diamond cubic Si (Fd-3m), Sc_i defect, charge +2, spin 1/2, about C3v symmetry, nucleus: Sc with 10 Si at 2.49 to 2.83 Å, part of the defect and with the most spin; r2SCAN on HSE06 geometries (remark: transition-metal guests' couplings missed their lab check; the orbital term is left out, and may be large); scandium-45 isotropic hyperfine constant 14.1 MHz; axial anisotropic part b of the scandium-45 hyperfine tensor (A∥ = a + 2b) 10.5 MHz